Computed values

Calculations on Pt2AuHg3 in P4/mmm (at 3 GPa) with vdW-DF-C09 yield a density of states within about 0.2 eV of the Fermi energy of 0.304 states/eV per atom.

Calculations on Mn2N (dimanganese nitride) in P6_3/mmc (+3.6% (0001) biaxial strain) with vdW-DF-cx yield a density of states within about 0.2 eV of the Fermi energy of 0.783 states/eV per atom, a total energy per atom referenced to zero strain of 41.80 meV/atom and an average in-plane stress (tensile positive) of 20.76 GPa.